1. polar orthorhombic HfO2 in Pca2_1, substitutional hydrogen impurity at the oxygen site, on the 4a site with 4 Hf + 3 O neighbours at a mean 2.33 Å: DFT-r2SCAN (remark: this charge state isn't settled) nearest-neighbor H-Hf distance (charge state -4) 1.93 Å, displacement of H from the lattice site in charge state -4 1.46 Å, nearest-neighbor H-Hf distance (charge state -5) 1.95 Å, displacement of H from the lattice site in charge state -5 1.47 Å
2. monoclinic ZrO2 in P2_1/c, substitutional palladium impurity at the zirconium site, net spin 0 μB at charge 0 and 1 μB at charge -1: DFT-r2SCAN (remark: the host also self-traps holes; such barriers missed their lab check, and real ones can be far lower) height of the crossing point above the initial-state minimum in the configuration coordinate diagram, hole capture at q = -1 0.17 eV, Marcus hole-capture barrier, q = -1 0.13 eV